At the MACE-MPA-0 (machine-learned potential) level, In2AlAs3 (P3m1, No. 156) shows an average volume per atom of 27.4 Å3/atom.
At the AM05 level, PbV2SnO6 (Fm-3m, No. 225) shows a net magnetization of 0.06 Bohr magnetons per atom.
At the SevenNet-0 (machine-learned potential) level, BaLaNi2O6 (P4/mmm) shows an elastic constant C44 of 44.23 GPa.
According to PBEsol, Sc3Al2N5 (C2/m) (+1.5% uniaxial strain along [100], other dimensions held) has a strain energy Es of 3.129 meV/atom and a uniaxial stress σ (positive in tension) of 6.874 GPa.
At the RPBE+D3 level, Na2BiSbO4 (C2) (C2 order with 67% unlike pairs) (remark: doubtful: it includes the strain energy of another functional's geometry) shows a ΔE relative to the C2 ordered structure (100% unlike pairs) of 3.819 meV/atom.
According to MS2, InGaSb2 (P3m1, No. 156) has an average volume per atom of 31.4 Å3/atom.
According to PBEsol, BaCaGa4O8 (Imm2, No. 44) (+2% biaxial strain in the (001) plane) has a strain energy Es of 4.891 meV/atom and a half-trace of the in-plane stress tensor (compression negative) of 2.947 GPa.
According to r2SCAN+rVV10, SbAs7 (Pm, No. 6) (remark: doubtful) has a DOS near EF (about ±0.2 eV) of 0.082 states/eV per atom.
According to PBEsol, Rb2MnTe2 (Ibam) (-1.5% biaxial strain in the (001) plane) has a net magnetization of 1.00 Bohr magnetons per atom.
At the LDA level, HfVN2 (P4/mmm, No. 123) (no spin) shows a DOS near EF (about ±0.4 eV) of 0.726 states/eV per atom.
At the PBEsol level, SrAl2ZrO6 (I-42m, No. 121) (at 5 GPa) shows an average volume per atom of 9.9 Å3/atom.
At the PBE level, Fe2Pt2Co3 (I4/mmm) (+1.5% biaxial strain in the (100) plane) shows a unit cell dimension c of 25.59 Å, a ρ_calc of 12.39 g/cm^3, a mean nearest-neighbour distance of 2.567 Å, a smallest first-neighbour distance of iron of 2.632 Å, a longest center-to-vertex distance in the Fe coordination polyhedron of 2.704 Å and an out-of-plane strain ε⊥ for the (100) orientation of -1.017 %.
At the PBEsol level, MnPt2Al (Fm-3m) shows a net magnetization of 1.03 Bohr magnetons per atom.
According to PET-MAD-S 1.6 (machine-learned potential), Si2GeSn (P-4m2, No. 115) (-1% biaxial strain in the (110) plane) has a lowest q = 0 optical phonon frequency ν_opt (minus sign if imaginary) of 85.95 1/cm.
According to PBEsol, orthorhombic tridymite (silica) (C2221, No. 20) (-0.5% uniaxial strain along [100]) (remark: doubtful) has a directional harmonic mean hole mass ⟨1/mh*⟩⁻¹ of 2.388 m_0.
According to HSE06@PBE, cubic perovskite potassium niobate (remark: doubtful: the k-mesh, or the interpolation on it, may be too coarse) has a calculated E_gap of 3.43 eV.
According to PET-OMAD-S (machine-learned potential), alpha-ThSi2-type strontium disilicide (-0.75% biaxial strain in the (001) plane) has a strain energy Es of 0.852 meV/atom and a half-trace of the in-plane stress tensor (compression negative) of -0.841 GPa.
At the PBEsol level, ZrTi4N5 (I4/m, No. 87) shows a DOS near EF (about ±0.2 eV) of 0.404 states/eV per atom.
According to PBE, PdNiGeSi (Pmm2, No. 25) (at 4.5 GPa) has a longest center-to-vertex distance in the Pd coordination polyhedron of 2.826 Å and a volume change of -3.032 %.
At the PBE level, cubic magnesium stannide (at 0.5 GPa) shows a lowest q = 0 optical phonon frequency ν_opt (minus sign if imaginary) of 186.2 1/cm.
At the revPBE level, Si5Ge7P16 (P1) (remark: doubtful: it includes the strain energy of another functional's geometry) shows an enthalpy of formation of 0.11 eV/atom.
According to GFN1-xTB (tight binding), MoWS4 (P-6m2, No. 187) (-2% biaxial strain in the (0001) plane) (remark: doubtful: it relaxed to a cell whose proportions differ from the given one's by over 8%) has a lowest q = 0 optical phonon frequency ν_opt (minus sign if imaginary) of 24.31 1/cm.
At the LDA level, MnAl (manganese aluminum) (Pm-3m, No. 221) (remark: not the ground state) shows a largest local magnetic moment (spin contribution) of 1.649 μ_B. Experimentally, MnAl (τ, P4/mmm) has an ordered moment of 1.94 μB (for Mn).
According to PET-OMat-S (machine-learned potential), In3ClBr2 (P-6m2, No. 187) (remark: without LO-TO splitting) has a highest Γ-point phonon frequency of 130 1/cm.